Computed values

LAK gives Ba7Al13 (P-3m1) (r2SCAN structure) a Fermi velocity averaged over the Fermi surface of 6.06 ×10⁵ m/s.
r2SCAN meta-GGA predicts that an O atom (bonded to 2 In and 1 Ga; 3.23 Å from the defect) at interstitial H (charge +1; as a hydroxyl; nearest metals Ga at 2.5 Å, Zn at 2.5 Å, In at 3.0 Å, Ga at 3.4 Å and In at 3.4 Å) in amorphous In-Ga-Zn oxide (In:Ga:Zn = 1:4:1) (remark: such values missed their lab check; a learned potential made the glass) has a NQCC C_Q for ¹⁷O of 6.38 MHz and a quadrupolar asymmetry parameter ηQ of 0.32.
harmonic transition-state theory on rev-vdW-DF2 predicts that loss of one H atom from adsorbed C2H5 to the surface, forming C2H4* and H*, on Si-terminated TaSi2(10-12) (remark: this method missed its lab check on barriers) has a log10(k1/s⁻¹), forward step, T = 200 °C of 1.8, a log10(k1/s⁻¹), forward step, T = 300 °C of 3.7, a log10(k1/s⁻¹), forward step, T = 400 °C of 5.0 and a lg(k_rev/s⁻¹) at 300 °C, site-normalised, unit coverages of 6.2.
B2GP-PLYP-D3(BJ)//ωB97X-D3(BJ) gives the gas-phase dissociative electron attachment e⁻ + ZrCp2Me → ZrCpMe + Cp⁻ (remark: not checked against measurements) a thermochemical threshold at 0 K of 3.04 eV.
ωB97X-D3(BJ) gives gaseous In(NH2)⁺ (doublet, cation of: amidoindium) a ZPE of 0.591 eV.
HSE06 ΔSCF on r2SCAN+rVV10 geometries gives a B atom (bonded to 3 F, and to O of the surface) of intact adsorbed BF3 on amorphous Al2O3 with 7.2 F atoms/nm² (surface concentration Γ = 0.90 nm⁻²) (remark: not checked against measurements; one small patch, and a learned potential made the glass; the surface is metastable, as it has a lower form; a bond of the surface opens) a ΔEB(B 1s) relative to B bound to 3 F in BF3(g) of -1.71 eV.
PBEsol ΔSCF on r2SCAN+rVV10 geometries gives a surface O atom (bonded to 3 Mg, and to Si of the adsorbate; 0.2 Å above the adsorbate-free surface's top heavy atom) beside the adsorbed product of the step O-H* + SiMe3(NMe2) → O-SiMe3* + HNMe2 on hydroxylated MgO(111) (13.1 bridging OH/nm²) (surface concentration Γ = 1.09 nm⁻²) (remark: its lab check passed, but had no case like this; the product may have lower forms) an O 1s core-level binding energy (CLBE, from the surface's pre-adsorption vacuum level, aligned to one measured peak) of 533.75 eV and an O 1s BE shift from the substrate signal of 1.39 eV.
HSE06-D3(BJ)//r2SCAN+rVV10 gives the reaction Li* + F* + Zn(C2H5)2(g) → Li vacancy + Li(C2H5)(g) + ZnF(C2H5)(g) at a top Li atom (originally bonded to 5 F) on LiF(100) (1.18 nm² cell) (remark: r2SCAN+rVV10 missed its lab check on which materials etch) an energy of the overall reaction per atom removed of 5.76 eV.
rev-vdW-DF2 gives C2H6 adsorbed on Ru(10-11) a ZPE change on adsorption of -0.02 eV, a total net Bader charge summed over the adsorbate atoms of 0.01 e, a work function change upon adsorption at one adsorbate per 0.93 nm² of -0.57 eV and an upper end of the adsorbate's harmonic vibrational spectrum of 3026 cm⁻¹.
RPBE//rev-vdW-DF2 gives the decomposition of adsorbed Mo(NH2)F3 to adsorbed MoF3 and NH2 over the Mo/N-terminated (001) surface of β-Mo2N an energy barrier for the surface reaction from the adsorbed initial state of 1.04 eV.
HSE06 on r2SCAN geometries predicts that an O atom (bonded to 1 In, 1 Ga and 1 Zn at 1.91 to 2.08 Å) in amorphous InGaZnO4 quenched at 270 K/ps (pristine structure from quench run 5) (remark: such values missed their lab check; a learned potential made the glass) has a NQCC C_Q for ¹⁷O of -3.74 MHz.
r2SCAN meta-GGA gives an isolated [110] nanowire with a diameter of 0.44 nm, made of tantalum (Ta) (Im-3m, #229) (4 atoms per unit cell) (remark: not checked against measurements; magnetic here, unlike the bulk, perhaps spuriously) an energy per atom relative to the bulk crystal at 0 K of 2.968 eV/atom and an excess energy normalized by the nominal surface area at 0 K of 2.91 J/m².
rev-vdW-DF2 gives CH3CO on Ir(111) with 15.5 preadsorbed Zn atoms per nm² (simulation cell of 1.03 nm² in the surface plane) a total net Bader charge summed over the adsorbate atoms of -0.43 e, a work function change upon adsorption, ΔΦ of -0.36 eV and an upper end of the adsorbate's harmonic vibrational spectrum of 3023 cm⁻¹.
RPBE on r2SCAN+rVV10 geometries predicts that an orthorhombic (Pca2_1) Hf0.5Zr0.5O2(001) ferroelectric capacitor with W(110) electrodes at zero bias (8-cation-layer ordered-alloy film, bcc-W electrodes strained to the film lattice, monodomain, sharp interfaces, P relative to cubic fluorite, top interface with 1/2 extra H per terminal cation) (remark: not checked against measurements; such voltages were far off in lab checks, mostly with the wrong sign) has a (φn^top − φn^bottom)/e at zero displacement field of 0.04 V.
transition-state theory on r2SCAN+rVV10 (no better than guessing on published processes) gives the initial uptake of MoO2Cl2 with no inhibitor on wurtzite CoO(0001) with 5.7 bridging OH per nm² (a model of cobalt's native oxide) versus amorphous HfO2 with 6.7 OH per nm² (precursor pressure of 10 Pa) (remark: this method missed its lab check on sticking probabilities; first steps on ideal surfaces, not a film's selectivity; one patch of a glass that a learned potential made; this approach missed its lab check on selectivity; uptake on oxidised Co may be too high) a lg of the uptake rate on surface-oxidised Co relative to that on HfO2, at 250 °C of 0.0, a lg of the uptake rate on surface-oxidised Co relative to that on HfO2, at 400 °C of 0.0 and a lg of the uptake rate on surface-oxidised Co relative to that on HfO2, at 550 °C of 0.0.
CCSD(T)//ωB97X-D3(BJ) predicts that the gas-phase reaction e + GeFCl → GeCl + F⁺ + 2e (remark: not checked against measurements) has a thermochemical threshold at 0 K of 22.77 eV.